{"formula": "ordered HgSe₀.₅Te₀.₅", "sg": "Pmn2₁", "case": "(110) surface plane, 12.0 Å film", "xc": "optB88-vdW", "remark": "doubtful: the cells may differ in a second way, such as a distortion that only some of them made, so their differences needn't come from the stated change", "ionization energy [eV]": 5.23}
{"formula": "Rb₂MgZn₂Se₄", "sg": "C2/m", "case": "(010) surface plane, 6.0 Å film", "xc": "HISS", "ionization energy [eV]": 4.38}
{"formula": "ordered Mg₀.₂Cd₀.₄Zn₀.₄Se", "sg": "R3m", "xc": "SCAN+rVV10", "computed maximum gap around the Fermi energy [eV]": 1.236, "computed energy gap between occupied and unoccupied states [eV]": 1.236}
{"formula": "tetragonal H₄NI", "case": "two-dimensional crystal, 1 layer", "xc": "rVV10", "hole effective mass (harmonic mean over directions) [m_e]": 5.522}
{"formula": "4H-SiC", "case": "Re at the Si position (Re_Si) (site 1 of 2), 1 in 16", "xc": "r2SCAN+rVV10", "net spin magnetisation per cell [μ_B]": 1, "maximum local spin moment [μ_B]": 0.531}
{"formula": "ThPbI₆", "sg": "P3̄1c", "xc": "r2SCAN", "average volume per atom [Å³/atom]": 46.4}
{"formula": "Y3Cu2Zn4", "sg": "C2/m", "case": "(110) surface, 7.9 Å film", "xc": "HSE06", "density of electronic states g(E) within roughly 0.2 eV on either side of the Fermi level [states/eV per atom]": 0.707}
{"formula": "Ti₃Pd₂PtIn₃", "sg": "P6̄2m", "xc": "MACE-MPA-0 (machine-learned potential)", "formation enthalpy [eV per atom]": -0.44}
{"formula": "LaAg4In8", "sg": "C2/m", "xc": "PET-MAD-S 1.6 (machine-learned potential)", "bulk modulus B_0 [GPa]": 64}
{"formula": "Ca₂Ir₂Al₃", "sg": "C2/m", "case": "(100) surface plane, 9.4 Å film", "xc": "PBEsol", "surface energy γ [J/m2]": 1.42}
{"formula": "MoV₄SSe₉", "sg": "R3m", "case": "neutral vanadium vacancy defect (Va_V) (site 4 of 4), 45-atom cell, from the pure elements", "xc": "rVV10", "defect formation energy [eV]": 3.82}
{"formula": "Mg₂ScSn₃", "sg": "Cmmm", "xc": "r2SCAN+D3(BJ)-ATM", "density of electronic states g(E) within roughly 0.2 eV on either side of the Fermi level [states/eV per atom]": 0.424}
{"formula": "Li₅NBr₂", "sg": "Immm", "case": "(010) surface plane, 14.9 Å film", "xc": "LDA", "electron affinity χ [eV]": 2.01}
{"formula": "TlCdSb", "sg": "Pnma", "xc": "HSE06", "density of electronic states g(E) within roughly 0.4 eV on either side of the Fermi level [states/eV per atom]": 0.075}
{"formula": "MgYNi2Ga2", "sg": "P-3m1", "case": "(10-10) surface, 10.8 Å film", "xc": "r2SCAN", "mean NN distance [Å]": 2.514, "film thickness measured between the outermost atomic centers [Å]": 9.645, "shortest interatomic contact [Å]": 2.294}
{"formula": "Sc3VRu4", "sg": "P4/mmm", "xc": "PBEsol", "computed bandgap energy [eV]": 0.00}